DFT results

When MgS (Fm-3m) is measured, the zone-centre TO phonon is 237 cm⁻¹ (NaCl type).
Task: estimate the vdW-DF3-opt2 result for rocksalt magnesium sulfide.
Answer: TO phonon at Γ 237 cm⁻¹

Task: estimate the r2SCAN0 result for ilmenite-type magnesium titanate (remark: the highest polar mode's).
Answer: TO phonon at Γ 744 cm⁻¹

Measurements on CaF2 (Fm-3m) find a zone-centre TO phonon of 257 cm⁻¹ (fluorite).
Task: estimate the LAK result for CaF2 (Fm-3m).
Answer: TO phonon at Γ 275 cm⁻¹

Experimentally, NaBr (Fm-3m) has a zone-centre TO phonon of 133 cm⁻¹ (table mostly at 300 K).
Task: estimate the PBEsol result for rocksalt sodium bromide.
Answer: TO phonon at Γ 136 cm⁻¹